Calculated properties

α-quartz SiO2(10-10) with 7.6 vicinal silanols per nm², reaction O-H* + SiMe3(NMe2) → O-SiMe3* + HNMe2 (first ligand exchange), 1.31 nm² cell by rev-vdW-DF2//r2SCAN+rVV10 (remark: r2SCAN+rVV10 missed its lab check on barriers; a barrierless path may exist; a higher saddle may lie on the way; a lower path may exist; the saddle covers only a later part of the step) => activation barrier from the start of the path 1.01 eV, apparent activation energy (TS relative to the separated reactants) 0.05 eV
layer of F adatoms on NiSi(010) with Ni/Si termination (lattice constants b < a < c), 1.16 nm² surface supercell by harmonic free energies on RPBE//rev-vdW-DF2 (remark: not checked against measurements; rough, and ignores reactions; a lower bound, as no denser layer was counted) => equilibrium adlayer density at 200 °C in 10 Pa F₂ 14.7 per nm², equilibrium adlayer density at 300 °C in 10 Pa F₂ 14.7 per nm², equilibrium adlayer density at 400 °C in 10 Pa F₂ 14.7 per nm²
Ta solute at the Σ9 (114)[1-10] STGB in bcc Mo, on Mo sites, solute coverage 1.19 atoms/nm² by LAK + Landauer transport (remark: the same calculation in r2SCAN missed its lab check on pure metals' clean boundaries; may not be converged) => ΔRA relative to the clean boundary -0.028 fΩ m², RA product 0.931 fΩ m², 1 − T̄ (T̄ = mean electron transmission probability) 52.4 %, areal Landauer conductance 0.5632 ×10¹⁵ S/m²
pristine Cu(111), reaction RuO4 → RuO3* + O* at a full inhibitor layer of 1,2,4-triazole (bound by triazole → C2H2N3* + ½ H2; 5.4 per nm²), 1.48 nm² slab cell, gas phase at 10 Pa by transition-state theory on rev-vdW-DF2//r2SCAN+rVV10 (remark: not checked against measurements; from a constrained structure, not a true saddle; the inhibitors move aside, over an unknown barrier; the rate leaves out the wait in a deeper state, so may be far too fast; the top may be a constrained point on the way into the layer; with estimated vibrations) => log₁₀ of the net reaction rate per surface site (s⁻¹) at 150 °C, side reactions ignored -5.4, log₁₀ of the net reaction rate per surface site (s⁻¹) at 250 °C, side reactions ignored -6.7, log₁₀ of the net reaction rate per surface site (s⁻¹) at 350 °C, side reactions ignored -7.6
hydroxylated (-111)-oriented monoclinic HfO₂ surface with 2.3 × 10¹⁴ terminal and 2.3 × 10¹⁴ bridging OH per cm², gain peak (mostly the O-H stretch of OH bonded to two Hf) in the infrared difference spectrum (after less before, reacting groups only, field normal to the surface, 20 cm-1 line width) of the step O-H* + HfCl4 → O-HfCl3* + HCl, 1.3 nm² supercell by r2SCAN+rVV10 (remark: such values missed their lab check in r2SCAN+rVV10; the product may have lower forms) => ω_harm 3786 cm-1
gas-phase dissociative electron attachment e⁻ + MoMeF4 → MoF4 + CH3⁻ by CCSD(T)//ωB97X-D3(BJ) (remark: not checked against measurements) => thermodynamic threshold (T = 0 K) 1.84 eV
amorphous Al2O3 with 7.2 OH per nm², reaction C5H9O2* + H2 → tBuCOOH + H* at a full inhibitor layer of pivalic acid (bound by tBuCOOH + OH* → C5H9O2* + H2O; 3.6 per nm²), 1.11 nm² cell by optB88-vdW//r2SCAN+rVV10 (remark: r2SCAN+rVV10 missed its lab check on layers' densities and losses; one patch of a glass that a learned potential made; the slab has a lower form) => final-state energy with products adsorbed, relative to reactants at infinite separation 0.99 eV, overall energy change of reaction from isolated reactants to isolated products 2.39 eV, by-product desorption energy 1.40 eV
Pt in place of one Si atom 0.5 Å below the Si/Ti-terminated C54-TiSi2(131) surface, axes a < b < c by BEEF-vdW on rescaled rev-vdW-DF2 geometries (remark: the same calculation in rev-vdW-DF2 missed its lab check on pure metals) => substitutional formation energy E_form (Pt supplied by solid platinum, Si removed to solid silicon) -0.50 eV, segregation energy E_seg with respect to the same type of site at a depth of 4.6 Å (negative if this site is favoured) -1.37 eV
the reaction Al(acac)I2* → AlI2* + acac* on Al/Co-terminated CoAl(110), acac: acetylacetonate by harmonic transition-state theory on rev-vdW-DF2 (remark: this method missed its lab check on barriers; the program warned about an electronic state; the barrier may be far too high, as the path may not begin at the reactant's lowest pose) => log10 of the reactive uptake coefficient per gas-surface collision at T = 300 °C 0.0
NH₂/NH-terminated β-Si₃N₄(0001) (6.0 NH₂ nm⁻², 6.0 NH nm⁻²), band of the bend of NH bonded to two Si (mixed with the antisymmetric Si-N stretch of NH bonded to two Si; the higher in wavenumber of 2 such; 9 modes per cell), 1.5 nm² supercell by PBEsol (remark: not checked against measurements) => IR intensity per cell from the dynamic dipole normal to the surface 96 km/mol
TiSi in Pnma, No. 62, titanium atoms randomly occupying silicon lattice sites, c = 6.2/100 per lattice site, or 12% relative to Si sites only, static ions, directional average by LDA + Kubo-Greenwood on PBEsol geometries (remark: not checked against measurements; may be somewhat high, as the method gives the perfect crystal a resistivity too; the host has few or slow carriers, so it may be off severalfold; run without spin, though such a defect may be magnetic) => residual electrical resistivity 169 μΩ cm, residual electrical resistivity normalized by defect concentration 27 μΩ cm per % of sites
4H-SiC in P6₃mc, No. 186, Si-H pair (Si_C–Hᵢ), 4H polytype, charge +1, on the C site with 4 Si at 1.89 Å, atom: C with 4 Si at 1.85 to 1.90 Å, 3.1 Å from the defect by r2SCAN ΔSCF (remark: such values missed their lab check) => C 1s binding energy shift with respect to the corresponding site in the pristine bulk 0.42 eV, C 1s core-level shift with respect to the site-averaged pristine bulk value 0.44 eV, initial-state term of ΔE_B(C 1s) (defective minus perfect crystal, same site) 0.52 eV, screening contribution to the C 1s binding-energy shift with respect to the corresponding site in the pristine crystal -0.10 eV
diamond cubic Si in Fd-3m, No. 227, Zn-H pair (Zn_Si–Hᵢ), charge 0, C1 but nearly Cs symmetry, atom: the defect's H, with 1 Si and 1 Zn as neighbours by r2SCAN (remark: a nearby empty level may soften the modes too much) => ω_E (stiffest axis, all other atoms clamped) 2262 cm-1, Einstein wavenumber along the intermediate principal axis (all other atoms fixed) 471 cm-1, Einstein wavenumber along the softest principal axis (all other atoms fixed) 335 cm-1
Au ad-cluster of 6 atoms on a freestanding MoS₂ sheet one layer thick, lacking one in 16 of its top S atoms, adsorption only, no surface reaction by rev-vdW-DF2 (remark: the same calculation in r2SCAN+rVV10 missed its lab check; only one of the forms has an atom in the vacancy; the flat form isn't level) => energy of the heaped or upright form less the flat-lying form -1.20 eV
InGaZnO₄ in P2/m, No. 10, native O interstitial (Oᵢ), no cation disorder, net spin moment per supercell 1 μB in charge state +1 and 0 μB in charge state 0 by HISS (remark: such values missed their lab check) => photoluminescence linewidth at 0 K for recombination of a conduction-band electron with the defect in charge state +1 0.60 eV
gas-phase ion-pair formation e⁻ + SiMe3(CF3) → SiMe3⁺ + CF3⁻ + e⁻ by ωB97M-V//ωB97X-D3(BJ) (remark: not checked against measurements) => thermodynamic threshold (T = 0 K) 8.36 eV
Ce-substituted HfO₂ (monoclinic, P21/c) with a Ce cation fraction of 12.5%, on a (111) polar-phase template at 0% epitaxial strain, in its own energetically favored orientation, one Hf₂₈Ce₄O₆₄ quasirandom configuration by r2SCAN (remark: not checked against measurements; the monoclinic phase is strongly distorted) => mean static dielectric constant at fixed strain 33.4, ε_r,⊥ (static, clamped), long axis ~55° and twofold axis ~55° to the film's normal, normal within its acute angle 26.6, mean optical dielectric constant 4.82, lowest principal static dielectric constant at constant strain 18.3, intermediate principal component of the static permittivity tensor (clamped) 26.2, ε_max^S (static, largest principal value) 55.5
interstitial hydrogen at the Σ3 (111)[1-10] symmetric tilt GB in IrAl (CsCl structure type), solute coverage of one atom per 0.62 nm² by RPBE (remark: not checked against measurements; the fracture surfaces are metastable) => solute-induced change in the work of separation per solute atom in the Rice-Wang model, lowest-energy site on either fracture surface (negative = embrittling) -0.95 eV
Tm-doped polar orthorhombic Hf₀.₅Zr₀.₅O₂ (Pca2₁) with Tm on 18.8% of cation sites and charge-compensating vacancies on 4.69% of O sites, stress-free, one Hf₁₃Zr₁₃Tm₆O₆₁ SQS, monodomain, 1 = long axis, 3 = polarization direction with fluorite as the nonpolar reference by HSE06 (remark: not checked against measurements; the polar phase is strongly distorted) => e33 -0.29 C/m2, e31 -0.06 C/m2, e32 -0.58 C/m2, e15 0.18 C/m2, e24 0.70 C/m2
antipolar Pbca polymorph of ZrO₂ co-substituted with lanthanum (3.12% of metal sites) and yttrium (3.12% of metal sites) and compensated by oxygen vacancies (1.56% of oxygen sites), fully relaxed, single Zr₃₀LaYO₆₃ SQS by LDA (remark: not checked against measurements) => relative energy with respect to the ferroelectric Pca2_1 phase -11.2 meV per formula unit
TiN/AlN/TiN stack in short circuit ((0001)-oriented wurtzite film, Ti-terminated (111) electrodes), 6 cation layers, mismatch taken up by straining the rock-salt TiN, abrupt interfaces, no domain walls by r2SCAN+rVV10 (remark: this method missed its lab check; the film is so thin that its interfaces distort its middle; sensitive to spin; includes any change in the interface's bonding) => Φ_n(P away from electrode) − Φ_n(P toward electrode) -0.31 eV, ferroelectric modulation of the electron barrier height after scaling to a thick film (polarisation away from minus towards the electrode) -0.31 eV, effective screening length of the metal–ferroelectric interface -0.010 Å
zinc-blende SiGe, Si vacancy (VSi), an ordered alloy, charge -3, spin 1/2, about C2v symmetry, nucleus: Si with 4 Ge at 2.40 to 2.42 Å, 6.32 Å from the atom with the most spin, mean of 2 alike by PBEsol on HSE06 geometries => N↑ − N↓ in the atom's Voronoi cell 0.013 electrons
hydrogenated amorphous silicon carbonitride (a-SiCN:H, 39 at.% H, Si₃₆N₂₂C₂₈H₅₄ cell), reaction Si-N + HBr → Si-Br + H-N of one molecule with one Si-N bond, at a single typical bond 1.76 Å long, where the attacked Si has 1 Si–H, 1 Si–N and 2 Si–C bonds and the leaving N has 3 N–Si bonds, the reacting one at 106° and 117° to the others by rev-vdW-DF2 on r2SCAN+rVV10 geometries (remark: not checked against measurements; the glass is a bond-switching model) => relative energy ΔE of the reactant complex (free gas + empty glass = 0) 0.33 eV
SiHCl₃* → SiHCl₂* + Cl* on W(110) by rev-vdW-DF2 (remark: this method missed its lab check; it probably has a faster way to split; the saddle is mainly another motion than the bond's breaking) => activation energy from the adsorbed reactant 0.06 eV, apparent activation barrier, referenced to the gas-phase reactant -0.50 eV
La₂O₃(0001) (hexagonal phase, clean surface), Cl atom (in ClMoO2; bonded to Mo) of the adsorbed product of the step MoO2Cl2 → MoO2Cl* + Cl*, coverage 0.83 × 10¹⁴ cm⁻² by r2SCAN+rVV10 (remark: the product may have lower forms) => chlorine–molybdenum bond length 2.29 Å, height above the topmost non-hydrogen atom of the adsorbate-free surface 4.4 Å
orthorhombic antipolar Hf₀.₅Zr₀.₅O₂ (space group No. 61, Pbca) containing lanthanum on 6.25% of its cation sites and charge-balancing oxygen vacancies on 1.56% of its O sites, on a (111) polar-phase template at +3% epitaxial strain, in its own energetically favored orientation, one Hf₁₅Zr₁₅La₂O₆₃ quasirandom configuration by LDA (remark: not checked against measurements) => relative energy with respect to the ferroelectric Pca2_1 film -12.9 meV per formula unit
SiH2(NHtBu)2 adsorbed on bare AlN(10-10), non-dissociative adsorption, θ = 0.59 nm⁻² by r2SCAN+rVV10 (remark: partly dissociated, with a bond stretched by over 18%) => deformation energy of the substrate 1.04 eV, adsorbate distortion energy 5.03 eV, adsorbate-surface interaction energy relative to the deformed fragments -10.61 eV, nonlocal dispersion contribution to the adsorption energy -0.80 eV
PdHg in P213, r2SCAN structure by PBEsol + Boltzmann transport with a constant relaxation time (remark: the same calculation in r2SCAN missed its lab check on Hall coefficients for a constant mean free path) => normal Hall coefficient at 295 K (low field, negative for n-type conduction) -0.317 ×10⁻¹⁰ m³/C
Ru replacing one Ni atom in the topmost atomic layer of the Ni-terminated (100) surface of δ-Ni₂Si, unit cell with b < a < c by RPBE on rescaled rev-vdW-DF2 geometries (remark: the same calculation in rev-vdW-DF2 missed its lab check on pure metals; the clean slab may be magnetic) => E_sub (Ru from Ru(s), Ni to FM Ni(s)) 0.69 eV
Ru in P6₃/mmc, No. 194, Al impurity on the (0001) surface, (01-19) vicinal surface, no reconstruction, A/B step alternation, avg. terrace width 10.5 Å, B step (close-packed edge, triangular microfacet), 1 Al per 8.1 Å of step length by PBEsol (remark: not checked against measurements) => energy gain on moving from the preferred terrace site to the preferred step site (positive if more stable at the step) 0.11 eV, change in step formation energy per unit length when Al moves from a terrace site to a step site -14 meV/Å, log₁₀ of the step/terrace Boltzmann population ratio per site at 25 °C (lowest-energy site of each, dilute limit) 1.9, log₁₀ of the step/terrace Boltzmann population ratio per site at 200 °C (lowest-energy site of each, dilute limit) 1.2, log₁₀ of the step/terrace Boltzmann population ratio per site at 400 °C (lowest-energy site of each, dilute limit) 0.8
a Ge dangling bond (backed by two Si and one Ge) near the interface of SiO2 on relaxed Si0.5Ge0.5(001), 0.5 Å into the Si0.5Ge0.5 from interface 2, total charge 0, reaction: Ge• + H2 → Ge-H + H by RPBE + transition-state theory with a kT/h prefactor (remark: one path at one site in one model; the released atom ends up bonded, not free; the same calculation in HSE06 missed its lab check) => log10 of the reverse-reaction rate per second with zero-point vibrational energy correction, 125 °C 4.6, log10 of the reverse-reaction rate per second with zero-point vibrational energy correction, 400 °C 8.3
HfZrO₄ in Pc, No. 7, Sb replacing Hf (SbHf), polar orthorhombic phase, Hf and Zr in alternate (001) planes, charge +1, atom: Hf with 7 O at 2.02 to 2.40 Å, 3.5 Å from the defect by r2SCAN ΔSCF (remark: such values missed their lab check, which had only other elements; the frozen core may make Hf's shifts 10 to 20% too large) => Hf 4f core-level shift (CLS) referenced to the ideal bulk crystal 0.20 eV, Hf 4f BE shift due to initial-state effects, relative to the perfect lattice 0.19 eV, final-state relaxation contribution to the Hf 4f BE shift from the perfect-lattice value 0.01 eV